First-principles data

OsAl (space group Pm-3m), rearranged defect that replaces one Al with N by PBEsol (remark: not checked against measurements; may not be converged with the cell's size; may depend on the cell's size; probably only metastable against splitting into two defects) → formation energy relative to that of off-center N on Al's site 0.01 eV